When a substitutional vanadium impurity at the titanium site (site 3 of 4) in HfZr3Ti4N8 (space group R3m) (8.33% V) is calculated with HSE06 hybrid DFT (remark: doubtful: the cells may differ in a second way, such as a distortion that only some of them made, so their differences needn't come from the stated change), the density of states within about 0.4 eV of the Fermi level is 0.267 states/eV per atom.

We ran HSE06 hybrid DFT on a neutral Al vacancy in MgLaCoAl2 (space group P4/mmm) (30-atom cell) and found that its density of states within about 0.4 eV of the Fermi level is 0.382 states/eV per atom.

We ran r2SCAN meta-GGA on V_Ti[0] in Ti6Ru7Al16 (space group Fm-3m) (29-atom cell) and found that its density of states within about 0.4 eV of the Fermi level is 0.546 states/eV per atom.

We ran DFT (PBEsol) on FePtPdNi (space group Amm2) and found that its density of states within about 0.4 eV of the Fermi level is 0.948 states/eV per atom, its spin polarisation near the Fermi level is -52.62 % and its largest spin moment on one atom is 3.154 μB.

When Be_Si in FeSi2 (iron disilicide) (space group P4/mmm) (1 in 16) is calculated with SCAN, the density of states within about 0.4 eV of the Fermi level is 0.210 states/eV per atom.

We ran HSE06 hybrid DFT on AuAgIn (space group P3m1) (remark: doubtful) and found that its density of states within about 0.4 eV of the Fermi level is 0.242 states/eV per atom.

We ran DFT (PBEsol) on V_Ni[0] in NbRhNi4 (space group F-43m) (24-atom cell) and found that its density of states within about 0.4 eV of the Fermi level is 1.279 states/eV per atom.

When V_Pd[0] (next to 4 Mg, 6 Pd and 4 Sc) in Mg2ScPd3 (space group P4/mmm) (24-atom cell) is calculated with r²SCAN+SOC, the density of states within about 0.4 eV of the Fermi level is 0.452 states/eV per atom.

We ran v2-sregTM on N substituting for O (next to 6 Cd) in Cd4HgO5 (space group C2/m) (1 in 15) and found that its density of states within about 0.4 eV of the Fermi level is 0.317 states/eV per atom.

When OsO2Cl2 (space group Fmmm) is calculated with r²SCAN+D3(BJ) (remark: doubtful: the average over energy may be far from the value at the Fermi level itself, and can even change the other way), the density of states within about 0.4 eV of the Fermi level is 0.642 states/eV per atom.

We ran DFT (PBEsol) on Mn_Mo (site 2 of 2) in Mo2Ru3Co3 (space group P-6m2) (1 in 6) and found that its density of states within about 0.4 eV of the Fermi level is 0.958 states/eV per atom.

We ran EV93 on ScNiSn (space group P-62m) and found that its density of states within about 0.4 eV of the Fermi level is 0.412 states/eV per atom.

When Hf_Zr in Zr2V3Mn (space group R-3m) (1 in 8) is calculated with DFT (PBEsol), the density of states within about 0.4 eV of the Fermi level is 1.135 states/eV per atom.

We ran OFR2 on AlB2 (space group P-3m1) and found that its density of states within about 0.4 eV of the Fermi level is 0.121 states/eV per atom.

We ran r2SCAN meta-GGA on PdCu2In (space group P4/mmm) and found that its density of states within about 0.4 eV of the Fermi level is 0.348 states/eV per atom.

When Ti6CuAlGa (space group P-6) is calculated with DFT-LDA, the density of states within about 0.4 eV of the Fermi level is 1.189 states/eV per atom.

We ran r2SCAN meta-GGA on Fe_Zr (12-fold site) in Zr5Te4 (space group I4/m) (1 in 15) and found that its density of states within about 0.4 eV of the Fermi level is 0.564 states/eV per atom, its spin polarisation near the Fermi level is -2.21 %, its net spin moment of the cell is 2.027 μB and its largest spin moment on one atom is 2.807 μB.

We ran DFT (PBEsol) on Ti_Si in CsCl-type iron monosilicide (1 in 16) (remark: doubtful: the average over energy may be far from the value at the Fermi level itself, and can even change the other way) and found that its density of states within about 0.4 eV of the Fermi level is 0.508 states/eV per atom.

When Zr6GaBi2 (space group P-62m) is calculated with r2SCAN meta-GGA, the density of states within about 0.4 eV of the Fermi level is 0.423 states/eV per atom.

We ran r²SCAN+SOC on Sc3Pd2Ni (space group P4/mmm) and found that its density of states within about 0.4 eV of the Fermi level is 0.641 states/eV per atom.

We ran HSE06 hybrid DFT on Ta substituting for Hf in HfTiGe (space group P31m) (1 in 9) and found that its density of states within about 0.4 eV of the Fermi level is 0.366 states/eV per atom.

We ran TM on Cd substituting for Ga (site 1 of 3) in Ca2Au3InGa4 (space group P-4m2) (25% Cd) and found that its density of states within about 0.4 eV of the Fermi level is 0.416 states/eV per atom.

We ran DFT (PBEsol) on a neutral Zr-on-Al antisite (site 2 of 2) in Hf12ZrAl3 (space group P4/mmm) (32-atom cell) and found that its density of states within about 0.4 eV of the Fermi level is 1.051 states/eV per atom.

When Cd_Ag in Pd5Au2Ag (space group Pbam) (1 in 4) is calculated with r²SCAN+SOC, the density of states within about 0.4 eV of the Fermi level is 0.953 states/eV per atom.